BaBeO2 (space group Cmce, orthorhombic) | PBEsol ΔSCF | Stokes shift of the Ce³⁺ emission 0.55 eV